DFT results

CaRh2S6 (P-31m) by r2SCAN+SOC (remark: doubtful: the average over energy may be far from the value at the Fermi level itself, and can even change the other way) → density of states N(E) averaged over approximately E_F ± 0.2 eV 0.427 states/eV per atom
ScTaFeGe2 (C2/m, #12), with the lattice vectors of ScZrFeGe2 by DFT-r2SCAN → density of states N(E) averaged over approximately E_F ± 0.2 eV 0.455 states/eV per atom, VRH shear modulus G 61.54 GPa, E_Hill 155.2 GPa, Poisson's ratio (Hill) 0.261, polycrystalline longitudinal sound velocity 4.750 km/s, transverse sound velocity v_t of the polycrystalline aggregate 2.701 km/s
FePt3Pd3 (Cm), on the lattice of FeCo3Pd3 by DFT-PBEsol → density of states N(E) averaged over approximately E_F ± 0.2 eV 1.135 states/eV per atom, spin polarisation near the Fermi level -2.10 %, maximum local spin moment 2.841 μ_B
Sc2PdSb3 (P-4m2, #115), +1.5% biaxial strain parallel to (001), zero out-of-plane strain by HSEsol → density of states N(E) averaged over approximately E_F ± 0.2 eV 0.448 states/eV per atom
HfSnS2Te2 (P-3m1), +2% biaxial strain in the (0001) plane by r2SCAN+rVV10 → density of states N(E) averaged over approximately E_F ± 0.2 eV 0.154 states/eV per atom
Cs2MgPbP2 (P-4m2, #115) by DFT-PBEsol → density of states N(E) averaged over approximately E_F ± 0.2 eV 0.210 states/eV per atom
Au2AgSb (P4/mmm, #123) by DFT-PBEsol → density of states N(E) averaged over approximately E_F ± 0.2 eV 0.371 states/eV per atom
Ca2Fe2Ge2N (C2/m, #12) by MS-PBEl → density of states N(E) averaged over approximately E_F ± 0.2 eV 0.429 states/eV per atom
L12 TaCo3 (Pm-3m), +1.5% uniaxial strain along [111] by rMS-RPBEl → density of states N(E) averaged over approximately E_F ± 0.2 eV 0.665 states/eV per atom, average band velocity magnitude at E_F 2.994 10⁵ m/s, elastic strain energy 3.631 meV atom⁻¹, uniaxial stress (tension positive) 6.749 GPa
LiErNiSn (F-43m, #216) by DFT-PBEsol → density of states N(E) averaged over approximately E_F ± 0.2 eV 1.996 states/eV per atom, average band velocity magnitude at E_F 0.573 10⁵ m/s, spin polarisation near the Fermi level -88.84 %, maximum local spin moment 2.607 μ_B
Ti3NiS6 (R-3), +1.6% biaxial strain in the (0001) plane, other dimensions held by AM05 → density of states N(E) averaged over approximately E_F ± 0.2 eV 0.362 states/eV per atom, elastic strain energy 5.238 meV atom⁻¹, mean in-plane stress σ_∥ (positive = tensile) 2.966 GPa
LuAsSb (P4/nmm, #129) by HSE12s+SOC (remark: doubtful) → density of states N(E) averaged over approximately E_F ± 0.2 eV 0.549 states/eV per atom
HfPdAs (P-62m, #189) by DFT-HSE06 → density of states N(E) averaged over approximately E_F ± 0.2 eV 0.487 states/eV per atom
V3In (Cmcm, #63) by HISS+SOC → density of states N(E) averaged over approximately E_F ± 0.2 eV 0.278 states/eV per atom
Co3NiGe4 (C2/m, #12) by BEEF-vdW → density of states N(E) averaged over approximately E_F ± 0.2 eV 0.519 states/eV per atom
Hf2TiCr3C2 (P3m1, #156) by DFT-PBEsol → density of states N(E) averaged over approximately E_F ± 0.2 eV 1.112 states/eV per atom, spin polarisation near the Fermi level -7.24 %, maximum local spin moment 0.564 μ_B
LiGaSTe (P3m1, #156) by HSE06+D3(BJ) → density of states N(E) averaged over approximately E_F ± 0.2 eV 0.224 states/eV per atom
HfTiGe (P4/nmm, #129), (110) in-plane biaxial strain of +3% by M06-SX → density of states N(E) averaged over approximately E_F ± 0.2 eV 0.411 states/eV per atom
Hf4CrC2N3 (I4mm) by HSEsol (remark: not the ground state) → density of states N(E) averaged over approximately E_F ± 0.2 eV 0.169 states/eV per atom, spin polarisation near the Fermi level -2.56 %, maximum local spin moment 2.573 μ_B
YRh2P2 (P4/nmm) by DFT-HSE06 → density of states N(E) averaged over approximately E_F ± 0.2 eV 0.310 states/eV per atom
Zr2WTi2C5 (R3m, #160), +2% uniaxial strain parallel to [0001] by revTPSS → density of states N(E) averaged over approximately E_F ± 0.2 eV 0.233 states/eV per atom
UCoGa5 (P4/mmm, #123), +1.5% biaxial strain parallel to (001), zero out-of-plane strain by DFT-HSE06 → density of states N(E) averaged over approximately E_F ± 0.2 eV 0.337 states/eV per atom, elastic strain energy 6.135 meV atom⁻¹, mean in-plane stress σ_∥ (positive = tensile) 3.817 GPa
Ga5N2Sb3 (R3m) by mTASK → density of states N(E) averaged over approximately E_F ± 0.2 eV 0.150 states/eV per atom
Re2MoTe6 (C2/m, #12) by rev-vdW-DF2 → density of states N(E) averaged over approximately E_F ± 0.2 eV 0.569 states/eV per atom